Computed values

crystal, symmetry, system, theory, remark, result
Y5ScNi2Zn4, C2/m, -, HSE12s, -, N(E) within ~0.4 eV of EF 0.546 states/eV per atom
Si2CGe, "Cmm2, no. 35", +2% [001] uniaxial strain, r2SCAN, -, N(E) within ~0.4 eV of EF 0.045 states/eV per atom; strain energy 3.370 meV atom⁻¹; σ_uniaxial (tensile > 0) 3.674 GPa
lutetium nickel germanide LuNi2Ge2, "I4/mmm, no. 139", keeping the UNi2Ge2 lattice, r²SCAN+SOC, -, N(E) within ~0.4 eV of EF 0.621 states/eV per atom
Bi2Sn3Sb6, R3m, -, MGGAC, -, N(E) within ~0.4 eV of EF 0.324 states/eV per atom
TaSi5Ge6, "C222, no. 21", -, r2SCAN, -, N(E) within ~0.4 eV of EF 0.325 states/eV per atom
Hf3SnSe8, R-3m, -, r²SCAN+D3(BJ), -, N(E) within ~0.4 eV of EF 0.170 states/eV per atom
strontium palladium oxide SrPd4O8, "R-3m, no. 166", -, r2SCAN, -, N(E) within ~0.4 eV of EF 0.777 states/eV per atom
Ni6Cu5Al intermetallic, "Immm, no. 71", -2% [010] uniaxial strain, EV93, -, N(E) within ~0.4 eV of EF 1.113 states/eV per atom
barium niobium zirconium oxide Ba3Nb2ZrO9, "P-3m1, no. 164", -, MS-B86bl, -, N(E) within ~0.4 eV of EF 0.237 states/eV per atom
MnPd7 intermetallic, "I4/mmm, no. 139", -, r2SCAN, doubtful, N(E) within ~0.4 eV of EF 1.078 states/eV per atom
Hf4NbSe5Te5, "P3m1, no. 156", -, r²SCAN+rVV10, -, N(E) within ~0.4 eV of EF 0.291 states/eV per atom
Zr6CN4O, "C2, no. 5", (001) plane strained biaxially by +1.5%, r2SCAN, -, N(E) within ~0.4 eV of EF 0.296 states/eV per atom; strain energy 7.658 meV atom⁻¹; mean biaxial stress (tension positive) 6.534 GPa
Sn3Si5C8, P3m1, -, HSE06, -, N(E) within ~0.4 eV of EF 0.134 states/eV per atom
Au8In2SnPbSb4, Cmmm, -, r²SCAN+SOC, -, N(E) within ~0.4 eV of EF 0.409 states/eV per atom
anticotunnite magnesium germanide, -, (001) plane strained biaxially by +1.6%, HSE06, -, N(E) within ~0.4 eV of EF 0.129 states/eV per atom
yttrium manganese iron silicide YMnFeSi2, "F222, no. 22", I-4m2 ordered phase, PBEsol, -, N(E) within ~0.4 eV of EF 0.650 states/eV per atom; DOS spin polarization near EF -28.63 %; highest spin magnetic moment among all atomic sites 2.110 Bohr magnetons
Mo4Ru6CoNi, Cm, -, optB88-vdW, -, N(E) within ~0.4 eV of EF 1.043 states/eV per atom
TaAs (tantalum arsenide), "Cmcm, no. 63", -, PBEsol, -, N(E) within ~0.4 eV of EF 0.460 states/eV per atom; shear modulus (VRH average) 98.31 GPa; E_Hill 251.0 GPa; ν (Hill average) 0.277; longitudinal wave speed cL in a polycrystal 4.996 km/s; transverse acoustic velocity vT in polycrystalline form 2.776 km/s
lithium tantalum oxide Li2TaO3, "C2/m, no. 12", Immm ordered phase, r2SCAN, -, N(E) within ~0.4 eV of EF 0.173 states/eV per atom; ΔE relative to the C2/m configuration -5.006 meV atom⁻¹
Ta2W2S7Te, "P3m1, no. 156", -, HSE06+D3(BJ), -, N(E) within ~0.4 eV of EF 0.278 states/eV per atom
UPdSb2, P4/nmm, -, PBEsol+SOC, -, N(E) within ~0.4 eV of EF 1.458 states/eV per atom; highest spin magnetic moment among all atomic sites 1.427 Bohr magnetons; largest orbital moment magnitude on any atom 2.458 Bohr magnetons
Ag13In3 intermetallic, "Amm2, no. 38", -, PBEsol, -, N(E) within ~0.4 eV of EF 0.296 states/eV per atom
Ta2NbC3, I4/mmm, -, PBEsol, -, N(E) within ~0.4 eV of EF 0.306 states/eV per atom; ΔE relative to the Cmcm configuration -1.325 meV atom⁻¹
AuTaNbSb3, I212121, -, r2SCAN, -, N(E) within ~0.4 eV of EF 0.501 states/eV per atom